First-principles data

Formula & Space group & Case & Functional & Density of states within about 0.4 eV of the Fermi level [states/eV per atom] \\
\hline
YScHf$_{2}$P$_{4}$ & P2/m & N$_{\mathrm{i}}^{×}$ center, 32-atom host supercell & HSE06 & 0.254 \\
MgTi$_{2}$Rh$_{3}$ & P4/mmm & Rh$_{\mathrm{Ti}}^{×}$ center, 24-atom host supercell & r²SCAN & 0.585 \\